[r²SCAN with HSE06 band edges] CaSiN2 (space group Pbca), interstitial N (remark: further charges may be stable): ε(1-/3-) − Ev = 3.59 eV, Ec − ε(1-/3-) = 1.15 eV
[HSE06 hybrid DFT] yttrium molybdate (Y2Mo3O12) (space group #32), Co(Mo), 4c site (0.2, 0.51, 0.09) (remark: further charges may be stable): ε(2-/3-) − Ev = 4.09 eV, Ec − ε(2-/3-) = 0.94 eV
[HSE06 hybrid DFT] CdGa4Sb4Se (space group #160), H(i): ε(1+/1-) − Ev = 0.47 eV, Ec − ε(1+/1-) = 0.32 eV
[HSE06 hybrid DFT] CClLaN2 (space group #11), Cl(N), site multiplicity 2, Wyckoff letter e, coordinates 0.12 0.25 0.88: ε(0/2-) − Ev = 3.77 eV, Ec − ε(0/2-) = 0.89 eV, ε(2-/4-) − Ev = 4.20 eV, Ec − ε(2-/4-) = 0.46 eV
[HSE06 hybrid DFT] indium formate (C3H3InO6) (space group #173), O(i): ε(1+/0) − Ev = 0.91 eV, Ec − ε(1+/0) = 5.89 eV, ε(0/1-) − Ev = 3.21 eV, Ec − ε(0/1-) = 3.59 eV, ε(1-/2-) − Ev = 4.21 eV, Ec − ε(1-/2-) = 2.59 eV
[HSE06 hybrid DFT] AgF4NaZn (space group #74), Al(Zn): ε(1+/0) − Ev = 3.58 eV, Ec − ε(1+/0) = 0.20 eV
[r²SCAN with HSE06 band edges] Zn2Sn2AsP3 (space group C2), Al on Sn's site: ε(0/1-) − Ev = 0.02 eV, Ec − ε(0/1-) = 1.37 eV
[r²SCAN with HSE06 band edges] ErNaS2 (space group #166), V(S) (remark: further charges may be stable; 4f levels left out): ε(2+/1+) − Ev = 1.93 eV, Ec − ε(2+/1+) = 1.33 eV, ε(1+/0) − Ev = 2.80 eV, Ec − ε(1+/0) = 0.45 eV
[HSE06 hybrid DFT] S2TeZn3 (space group #9), Te(Zn), position 4a, x/a = 0.04, y/b = 0.4, z/c = 0.03: ε(1-/2-) − Ev = 1.91 eV, Ec − ε(1-/2-) = 0.66 eV
[r²SCAN+rVV10 with HSE06 band edges] Sr3BiN (space group Pm-3m), interstitial H: ε(1+/0) − Ev = 0.92 eV, Ec − ε(1+/0) = 0.01 eV
[r²SCAN with HSE06 band edges] Ba2Ga2MgP4 (space group #12), Ga(Mg): ε(1+/0) − Ev = 0.90 eV, Ec − ε(1+/0) = 0.01 eV
[DD-RSH-CAM] N3ScW (space group #11), N(i) (remark: further charges may be stable): ε(3+/1+) − Ev = 1.23 eV, Ec − ε(3+/1+) = 1.67 eV, ε(1+/0) − Ev = 1.73 eV, Ec − ε(1+/0) = 1.17 eV, ε(0/1-) − Ev = 2.66 eV, Ec − ε(0/1-) = 0.24 eV
[DD-RSH-CAM] K2NiF4-type strontium orthostannate (space group #139), Sn(i) (remark: further charges may be stable): ε(4+/2+) − Ev = 2.94 eV, Ec − ε(4+/2+) = 3.10 eV, ε(2+/0) − Ev = 4.95 eV, Ec − ε(2+/0) = 1.08 eV
[HSE06 hybrid DFT] Hg2Te3Zn (space group #9), Te(Zn): ε(2+/1+) − Ev = 0.16 eV, Ec − ε(2+/1+) = 0.50 eV, ε(1+/0) − Ev = 0.35 eV, Ec − ε(1+/0) = 0.31 eV
[HSE06 hybrid DFT] CaTe2 (space group #205), O(Te) (remark: further charges may be stable): ε(0/2-) − Ev = 1.40 eV, Ec − ε(0/2-) = 1.19 eV
[DD-RSH-CAM] AgLa3S7Si (space group #173), V(Ag): ε(2+/1+) − Ev = 0.15 eV, Ec − ε(2+/1+) = 2.94 eV, ε(1+/0) − Ev = 0.61 eV, Ec − ε(1+/0) = 2.48 eV, ε(0/1-) − Ev = 0.94 eV, Ec − ε(0/1-) = 2.15 eV